Calculated properties

When P on O's site in wurtzite ZnO (space group P63mc) (net spin 0 μB at charge +7 and 1 μB at charge +6) is calculated with DFT (r2SCAN) (remark: it has rearranged away from the named sites; the same atoms are lower as another defect; an unsure charge correction; one charge would lose its carrier to a band; such values missed their lab check), the Franck–Condon relaxation energy in charge state +7 after a vertical transition from charge state +6 is 1.10 eV.
When the Se(Si)-F(i) complex in diamond cubic silicon (net magnetization 0 μB (q = +1), 1 μB (q = 0)) is calculated with hybrid DFT (HSE06) (remark: it has rearranged away from the named sites; depends on the cell's size; such values missed their lab check), the Franck–Condon relaxation energy in charge state +1 after a vertical transition from charge state 0 is 0.02 eV, the dimensionless Huang–Rhys coupling constant S for the defect relaxing in charge state +1 from its charge 0 geometry is 0.84, the 1D effective phonon energy ħΩ, charge +1, +1/0 CCD is 21 meV, the Franck–Condon relaxation energy in charge state 0 after a vertical transition from charge state +1 is 0.02 eV, the dimensionless Huang–Rhys coupling constant S for the defect relaxing in charge state 0 from its charge +1 geometry is 0.81 and the 1D effective phonon energy ħΩ, charge 0, +1/0 CCD is 19 meV.
When an Os(Ti) center in antiferrodistortive strontium titanate (net magnetization 2 μB (q = 0), 1 μB (q = -1)) is calculated with DFT (r2SCAN) (remark: depends on the cell's size; may include a distortion of the host itself; such values missed their lab check), the Franck–Condon relaxation energy in charge state 0 after a vertical transition from charge state -1 is 0.54 eV, the dimensionless Huang–Rhys coupling constant S for the defect relaxing in charge state 0 from its charge -1 geometry is 11, the 1D effective phonon energy ħΩ, charge 0, 0/-1 CCD is 33 meV, the Franck–Condon relaxation energy in charge state -1 after a vertical transition from charge state 0 is 0.53 eV, the dimensionless Huang–Rhys coupling constant S for the defect relaxing in charge state -1 from its charge 0 geometry is 9.9 and the 1D effective phonon energy ħΩ, charge -1, 0/-1 CCD is 33 meV.
We ran hybrid DFT (HSE06) on the Ga(As)-H(i) complex in zinc-blende gallium arsenide (space group F-43m, #216) (net magnetization 1 μB (q = 0), 0 μB (q = -1)) (remark: such values missed their lab check) and found that its Franck–Condon relaxation energy in charge state 0 after a vertical transition from charge state -1 is 0.19 eV, its dimensionless Huang–Rhys coupling constant S for the defect relaxing in charge state 0 from its charge -1 geometry is 12, its 1D effective phonon energy ħΩ, charge 0, 0/-1 CCD is 16 meV, its Franck–Condon relaxation energy in charge state -1 after a vertical transition from charge state 0 is 0.26 eV, its dimensionless Huang–Rhys coupling constant S for the defect relaxing in charge state -1 from its charge 0 geometry is 13 and its 1D effective phonon energy ħΩ, charge -1, 0/-1 CCD is 20 meV.
We ran DFT (r2SCAN) on the Li(Ga)-Mg(Ga) complex in wurtzite gallium nitride (spin magnetic moments of 1 and 2 μB in charge states 0 and -1, respectively, metastable in charge state -1) (remark: the spin is unsure; from an extrapolated curve; such values missed their lab check) and found that its Franck–Condon relaxation energy in charge state -1 after a vertical transition from charge state 0 is 0.99 eV and its dimensionless Huang–Rhys coupling constant S for the defect relaxing in charge state -1 from its charge 0 geometry is 34.
When a Cu(Cd) center in zinc-blende cadmium telluride (space group F-43m, #216) (net magnetization 1 μB (q = 0), 0 μB (q = -1)) is calculated with DFT (r2SCAN) (remark: such values missed their lab check), the Franck–Condon relaxation energy in charge state 0 after a vertical transition from charge state -1 is 0.07 eV, the dimensionless Huang–Rhys coupling constant S for the defect relaxing in charge state 0 from its charge -1 geometry is 6.6, the 1D effective phonon energy ħΩ, charge 0, 0/-1 CCD is 7 meV, the Franck–Condon relaxation energy in charge state -1 after a vertical transition from charge state 0 is 0.08 eV, the dimensionless Huang–Rhys coupling constant S for the defect relaxing in charge state -1 from its charge 0 geometry is 7.0 and the 1D effective phonon energy ħΩ, charge -1, 0/-1 CCD is 8 meV.
When the C(O)-V(O) complex in corundum (alumina) (spin magnetic moments of 0 and 1 μB in charge states +2 and +1, respectively, metastable in charge state +1) is calculated with DD-r2SCAN (remark: it has rearranged away from the named sites; a lower electronic state was found; such values missed their lab check), the Franck–Condon relaxation energy in charge state +2 after a vertical transition from charge state +1 is 2.15 eV, the dimensionless Huang–Rhys coupling constant S for the defect relaxing in charge state +2 from its charge +1 geometry is 37, the 1D effective phonon energy ħΩ, charge +2, +2/+1 CCD is 53 meV, the Franck–Condon relaxation energy in charge state +1 after a vertical transition from charge state +2 is 3.43 eV, the dimensionless Huang–Rhys coupling constant S for the defect relaxing in charge state +1 from its charge +2 geometry is 63 and the 1D effective phonon energy ħΩ, charge +1, +2/+1 CCD is 51 meV.
We ran DD-r2SCAN on a Li(Al) center in w-aluminum nitride (spin magnetic moments of 3 and 2 μB in charge states +1 and 0, respectively, metastable in charge state 0) (remark: the spin is unsure; such values missed their lab check) and found that its Franck–Condon relaxation energy in charge state +1 after a vertical transition from charge state 0 is 0.80 eV, its dimensionless Huang–Rhys coupling constant S for the defect relaxing in charge state +1 from its charge 0 geometry is 13, its 1D effective phonon energy ħΩ, charge +1, +1/0 CCD is 56 meV, its Franck–Condon relaxation energy in charge state 0 after a vertical transition from charge state +1 is 0.88 eV, its dimensionless Huang–Rhys coupling constant S for the defect relaxing in charge state 0 from its charge +1 geometry is 13 and its 1D effective phonon energy ħΩ, charge 0, +1/0 CCD is 62 meV.
We ran DD-r2SCAN on S on C's site next to a vacancy of C in C (space group Fd-3m) (net spin 1 μB at charge -1 and 0 μB at charge -2) (remark: such values missed their lab check) and found that its Franck–Condon relaxation energy in charge state -1 after a vertical transition from charge state -2 is 0.19 eV, its dimensionless Huang–Rhys coupling constant S for the defect relaxing in charge state -1 from its charge -2 geometry is 2.1, its 1D effective phonon energy ħΩ, charge -1, -1/-2 CCD is 89 meV, its Franck–Condon relaxation energy in charge state -2 after a vertical transition from charge state -1 is 0.18 eV, its dimensionless Huang–Rhys coupling constant S for the defect relaxing in charge state -2 from its charge -1 geometry is 2.1 and its 1D effective phonon energy ħΩ, charge -2, -1/-2 CCD is 89 meV.
When the Zr(Si)-V(Si) complex in α-quartz silica (net magnetization 1 μB (q = -1), 0 μB (q = -2)) is calculated with DFT (r2SCAN) (remark: the same atoms are lower as another defect; it has rearranged away from the named sites; such values missed their lab check), the Franck–Condon relaxation energy in charge state -1 after a vertical transition from charge state -2 is 1.36 eV, the dimensionless Huang–Rhys coupling constant S for the defect relaxing in charge state -1 from its charge -2 geometry is 38, the 1D effective phonon energy ħΩ, charge -1, -1/-2 CCD is 29 meV, the Franck–Condon relaxation energy in charge state -2 after a vertical transition from charge state -1 is 1.67 eV, the dimensionless Huang–Rhys coupling constant S for the defect relaxing in charge state -2 from its charge -1 geometry is 42 and the 1D effective phonon energy ħΩ, charge -2, -1/-2 CCD is 34 meV.
When the V(O)-H(i) complex in ordered Hf0.5Zr0.5O2 (space group Pc, #7) (O site, 2 Hf + 2 Zr neighbours at a mean 2.19 Å, net moment 1 μB at charge 0 and 0 μB at charge -1, metastable form at charge 0) is calculated with hybrid DFT (HSE06) (remark: one charge is never the lowest (negative U); such values missed their lab check), the Franck–Condon relaxation energy in charge state 0 after a vertical transition from charge state -1 is 1.09 eV and the Franck–Condon relaxation energy in charge state -1 after a vertical transition from charge state 0 is 0.92 eV.
We ran DD-r2SCAN on the B(Si)-Mg(Si) complex in 4H-silicon carbide (Si(k) and Si(k) sites, total magnetization 2 μ_B (q = -1) and 1 μ_B (q = -2)) (remark: the spin is unsure; such values missed their lab check) and found that its Franck–Condon relaxation energy in charge state -1 after a vertical transition from charge state -2 is 0.33 eV, its dimensionless Huang–Rhys coupling constant S for the defect relaxing in charge state -1 from its charge -2 geometry is 4.8, its 1D effective phonon energy ħΩ, charge -1, -1/-2 CCD is 60 meV, its Franck–Condon relaxation energy in charge state -2 after a vertical transition from charge state -1 is 0.40 eV, its dimensionless Huang–Rhys coupling constant S for the defect relaxing in charge state -2 from its charge -1 geometry is 5.3 and its 1D effective phonon energy ħΩ, charge -2, -1/-2 CCD is 67 meV.
When a V(Ga) center in zinc-blende gallium antimonide (net magnetization 1 μB (q = -2), 0 μB (q = -3)) is calculated with DD-r2SCAN (remark: depends on the cell's size; such values missed their lab check), the Franck–Condon relaxation energy in charge state -2 after a vertical transition from charge state -3 is 0.05 eV, the dimensionless Huang–Rhys coupling constant S for the defect relaxing in charge state -2 from its charge -3 geometry is 5.4, the 1D effective phonon energy ħΩ, charge -2, -2/-3 CCD is 9 meV, the Franck–Condon relaxation energy in charge state -3 after a vertical transition from charge state -2 is 0.07 eV, the dimensionless Huang–Rhys coupling constant S for the defect relaxing in charge state -3 from its charge -2 geometry is 6.6 and the 1D effective phonon energy ħΩ, charge -3, -2/-3 CCD is 10 meV.
When interstitial O in cubic Y2O3 (space group Ia-3) (net spin 0 μB at charge +2 and 1 μB at charge +1) is calculated with DFT (r2SCAN) (remark: one charge would lose its carrier to a band; such values missed their lab check), the Franck–Condon relaxation energy in charge state +1 after a vertical transition from charge state +2 is 3.79 eV.
We ran HISS on S on O's site next to a vacancy of O in monoclinic HfO2 (space group P21/c) (on the O site with 3 Hf neighbours at a mean 2.08 Å and the O site with 3 Hf neighbours at a mean 2.08 Å, net spin 1 μB at charge +3 and 0 μB at charge +2, in a metastable form at charge +3) (remark: it has rearranged away from the named sites; one charge is never the lowest (negative U); such values missed their lab check) and found that its Franck–Condon relaxation energy in charge state +3 after a vertical transition from charge state +2 is 1.14 eV, its dimensionless Huang–Rhys coupling constant S for the defect relaxing in charge state +3 from its charge +2 geometry is 36, its 1D effective phonon energy ħΩ, charge +3, +3/+2 CCD is 26 meV, its Franck–Condon relaxation energy in charge state +2 after a vertical transition from charge state +3 is 1.33 eV, its dimensionless Huang–Rhys coupling constant S for the defect relaxing in charge state +2 from its charge +3 geometry is 40 and its 1D effective phonon energy ħΩ, charge +2, +3/+2 CCD is 28 meV.
When an Au(Ga) center in beta-gallium oxide (space group C2/m, #12) (Ga site, CN = 6 (O), d_avg = 2.00 Å, M = 0 μB (q = +2), 1 μB (q = +1)) is calculated with DFT (r2SCAN) (remark: such values missed their lab check), the Franck–Condon relaxation energy in charge state +2 after a vertical transition from charge state +1 is 1.03 eV, the dimensionless Huang–Rhys coupling constant S for the defect relaxing in charge state +2 from its charge +1 geometry is 20, the 1D effective phonon energy ħΩ, charge +2, +2/+1 CCD is 45 meV, the Franck–Condon relaxation energy in charge state +1 after a vertical transition from charge state +2 is 1.14 eV, the dimensionless Huang–Rhys coupling constant S for the defect relaxing in charge state +1 from its charge +2 geometry is 26 and the 1D effective phonon energy ħΩ, charge +1, +2/+1 CCD is 38 meV.
We ran HISS on the Al(Si)-H(i) complex in β-silicon nitride (spin magnetic moments of 0 and 1 μB in charge states 0 and -1, respectively, metastable in charge state 0) (remark: a lower electronic state was found; one charge is never the lowest (negative U); such values missed their lab check) and found that its Franck–Condon relaxation energy in charge state 0 after a vertical transition from charge state -1 is 5.14 eV.
When a Cl(O) center in monoclinic zirconia (O site, CN = 3 (Zr), d_avg = 2.09 Å, M = 0 μB (q = +1), 1 μB (q = 0)) is calculated with HISS (remark: such values missed their lab check), the Franck–Condon relaxation energy in charge state +1 after a vertical transition from charge state 0 is 0.99 eV, the dimensionless Huang–Rhys coupling constant S for the defect relaxing in charge state +1 from its charge 0 geometry is 19, the 1D effective phonon energy ħΩ, charge +1, +1/0 CCD is 44 meV and the 1D effective phonon energy ħΩ, charge 0, +1/0 CCD is 40 meV.
We ran hybrid DFT (HSE06) on Ru on Ti's site in rutile TiO2 (space group P42/mnm) (net spin 2 μB at charge 0 and 1 μB at charge -1) (remark: depends on the cell's size; such values missed their lab check) and found that its Franck–Condon relaxation energy in charge state 0 after a vertical transition from charge state -1 is 0.73 eV, its dimensionless Huang–Rhys coupling constant S for the defect relaxing in charge state 0 from its charge -1 geometry is 14, its 1D effective phonon energy ħΩ, charge 0, 0/-1 CCD is 42 meV, its Franck–Condon relaxation energy in charge state -1 after a vertical transition from charge state 0 is 0.71 eV, its dimensionless Huang–Rhys coupling constant S for the defect relaxing in charge state -1 from its charge 0 geometry is 13 and its 1D effective phonon energy ħΩ, charge -1, 0/-1 CCD is 42 meV.
We ran DFT (r2SCAN) on a N(O) center in rhombohedral lanthanum aluminate (spin magnetic moments of 1 and 2 μB in charge states +2 and +1, respectively, metastable in charge state +1) (remark: one charge is never the lowest (negative U); a lower electronic state was found; from an extrapolated curve; such values missed their lab check) and found that its Franck–Condon relaxation energy in charge state +1 after a vertical transition from charge state +2 is 1.12 eV and its dimensionless Huang–Rhys coupling constant S for the defect relaxing in charge state +1 from its charge +2 geometry is 43.
When the Ga(Zn)-V(In) complex in monoclinic InGaZnO4 (IGZO) (space group P2/m, #10) (ordered cation arrangement, at the In site with 6 O nearest neighbours, mean distance 2.19 Å, net magnetization 1 μB in charge state +1 and 2 μB in charge state 0, metastable structure in charge state +1) is calculated with HISS (remark: may be a broken-symmetry spin state; one charge is never the lowest (negative U); the same atoms are lower as another defect; such values missed their lab check), the Franck–Condon relaxation energy in charge state +1 after a vertical transition from charge state 0 is 1.46 eV, the dimensionless Huang–Rhys coupling constant S for the defect relaxing in charge state +1 from its charge 0 geometry is 47, the 1D effective phonon energy ħΩ, charge +1, +1/0 CCD is 27 meV, the Franck–Condon relaxation energy in charge state 0 after a vertical transition from charge state +1 is 1.54 eV, the dimensionless Huang–Rhys coupling constant S for the defect relaxing in charge state 0 from its charge +1 geometry is 44 and the 1D effective phonon energy ħΩ, charge 0, +1/0 CCD is 32 meV.
We ran DFT (r2SCAN) on a Ge(Mg) center in cubic MgO (magnesium oxide) (space group Fm-3m, #225) (net magnetization 0 μB (q = +2), 1 μB (q = +1)) (remark: one charge is never the lowest (negative U); from an extrapolated curve; such values missed their lab check) and found that its Franck–Condon relaxation energy in charge state +1 after a vertical transition from charge state +2 is 1.84 eV and its dimensionless Huang–Rhys coupling constant S for the defect relaxing in charge state +1 from its charge +2 geometry is 26.
We ran HISS on a vanadium dopant on a zinc site in zinc-blende ZnS (space group F-43m, #216) (net magnetization 2 μB (q = +1), 3 μB (q = 0)) (remark: such values missed their lab check) and found that its Franck–Condon relaxation energy in charge state +1 after a vertical transition from charge state 0 is 0.55 eV, its dimensionless Huang–Rhys coupling constant S for the defect relaxing in charge state +1 from its charge 0 geometry is 19, its 1D effective phonon energy ħΩ, charge +1, +1/0 CCD is 27 meV, its Franck–Condon relaxation energy in charge state 0 after a vertical transition from charge state +1 is 0.55 eV, its dimensionless Huang–Rhys coupling constant S for the defect relaxing in charge state 0 from its charge +1 geometry is 20 and its 1D effective phonon energy ħΩ, charge 0, +1/0 CCD is 26 meV.
We ran HISS on a Fe(B) center in cubic boron arsenide (net magnetization 5 μB (q = 0), 4 μB (q = -1)) (remark: the spin is unsure; such values missed their lab check) and found that its Franck–Condon relaxation energy in charge state 0 after a vertical transition from charge state -1 is 0.04 eV, its dimensionless Huang–Rhys coupling constant S for the defect relaxing in charge state 0 from its charge -1 geometry is 0.92, its 1D effective phonon energy ħΩ, charge 0, 0/-1 CCD is 40 meV, its Franck–Condon relaxation energy in charge state -1 after a vertical transition from charge state 0 is 0.04 eV, its dimensionless Huang–Rhys coupling constant S for the defect relaxing in charge state -1 from its charge 0 geometry is 0.91 and its 1D effective phonon energy ħΩ, charge -1, 0/-1 CCD is 39 meV.
We ran DD-r2SCAN on a N(O) center in zircon-type ZrSiO4 (spin magnetic moments of 1 and 0 μB in charge states +2 and +1, respectively, metastable in charge state +1) (remark: one charge is never the lowest (negative U); the same atoms are lower as another defect; such values missed their lab check) and found that its Franck–Condon relaxation energy in charge state +2 after a vertical transition from charge state +1 is 1.32 eV, its dimensionless Huang–Rhys coupling constant S for the defect relaxing in charge state +2 from its charge +1 geometry is 23, its 1D effective phonon energy ħΩ, charge +2, +2/+1 CCD is 51 meV, its Franck–Condon relaxation energy in charge state +1 after a vertical transition from charge state +2 is 1.36 eV, its dimensionless Huang–Rhys coupling constant S for the defect relaxing in charge state +1 from its charge +2 geometry is 23 and its 1D effective phonon energy ħΩ, charge +1, +2/+1 CCD is 52 meV.
We ran HISS on a H(i) center in hexagonal boron nitride (net magnetization 1 μB (q = 0), 0 μB (q = -1)) (remark: one charge is never the lowest (negative U); such values missed their lab check) and found that its Franck–Condon relaxation energy in charge state 0 after a vertical transition from charge state -1 is 0.99 eV, its dimensionless Huang–Rhys coupling constant S for the defect relaxing in charge state 0 from its charge -1 geometry is 17, its 1D effective phonon energy ħΩ, charge 0, 0/-1 CCD is 53 meV, its Franck–Condon relaxation energy in charge state -1 after a vertical transition from charge state 0 is 1.38 eV, its dimensionless Huang–Rhys coupling constant S for the defect relaxing in charge state -1 from its charge 0 geometry is 19 and its 1D effective phonon energy ħΩ, charge -1, 0/-1 CCD is 70 meV.